First-principles data

At the vdW-DF-C09 level, ZnCu2WO4 (P4/mmm, tetragonal) shows a calculated band gap of 0.00 eV. According to HSEsol, MoWO5 (Amm2, orthorhombic) has a calculated band gap of 0.00 eV. At the HSE06@PBE level, PbHgS2 (R3m, rhombohedral) (with the lattice vectors of PbCdS2) shows a calculated band gap of 1.49 eV. According to LAK, Al6N5Sb (Cm) has a calculated band gap of 0.00 eV. According to DFT-LDA, ordered Ga0.75Al0.25N (Cm, monoclinic) has a calculated band gap of 2.52 eV. As measured, Ga0.75Al0.25N (alloy) has an optical gap of 4.2 eV (film, nanostructure, 10 K, approximate absorption edge, waveguide layer in GaN quantum dot heterostructure, photoluminescence excitation). At the r2SCAN meta-GGA level, SnAu3 (I4/mmm, tetragonal) shows a calculated band gap of 0.00 eV. According to HSE06@PBE, ordered Hg0.25Zn0.75Se (Cm, monoclinic) (with the lattice vectors of HgZn3S4) (remark: doubtful: the cells may differ in a second way, such as a distortion that only some of them made, so their differences needn't come from the stated change) has a calculated band gap of 2.02 eV. At the HSE06 hybrid DFT level, Sc4InBN6 (P3m1, trigonal) shows a calculated band gap of 1.73 eV. At the LDA (VWN) level, Bi3SbSe6 (R-3m, rhombohedral) shows a calculated band gap of 0.00 eV. At the WC level, YSc2In2N5 (R3m) (-1.5% biaxial strain in the (0001) plane) shows a calculated band gap of 1.03 eV. According to RPBE, InAlO3 (R32, rhombohedral) (with the lattice vectors of InGaO3) has a calculated band gap of 1.98 eV. At the r2SCAN meta-GGA level, NbPb2 (P6_222, hexagonal) shows a calculated band gap of 0.00 eV. At the HSE06 hybrid DFT level, La2YLuO6 (Pm, monoclinic) (biaxial ε∥ = -1.6%, (100) plane) shows a calculated band gap of 5.57 eV. At the DFT (PBEsol) level, Zr3Nb3SnSb (R3, rhombohedral) shows a calculated band gap of 0.00 eV. At the HSE06@PBE level, GeSnO4 (P21) shows a calculated band gap of 4.04 eV. According to HSE06 hybrid DFT, LiAlPCl (P63mc) has a calculated band gap of 0.00 eV. According to DFT (PBE), Ga2Al5P2As5 (R3m, rhombohedral) has a calculated band gap of 1.13 eV. According to DFT (PBE), Mg10TlGa (C2, monoclinic) (biaxial ε∥ = -1.5%, (001) plane) has a calculated band gap of 0.00 eV. According to DFT (PBE), Fe3CoPdNi (P4mm, tetragonal) has a calculated band gap of 0.00 eV. At the HSE06@PBE level, ordered Ba0.5Ca0.5F2 (R-3m, rhombohedral) (biaxial ε∥ = -0.75%, (11-20) plane) shows a calculated band gap of 8.64 eV. At the TPSS level, HgPbSSe (P3m1, trigonal) shows a calculated band gap of 0.49 eV. At the HSE06@PBE level, AlB3N3P (Pmm2, orthorhombic) (P = 3 GPa) shows a calculated band gap of 1.99 eV. At the HSE06@PBE level, CO2 (P6_422, hexagonal) shows a calculated band gap of 8.67 eV. According to revTPSS, β-Ge3N4 (P63/m) has a calculated band gap of 1.82 eV.